compound; space group; functional; calculated band gap [eV]
Sc2InN3; P-3m1; r2SCANh; 2.10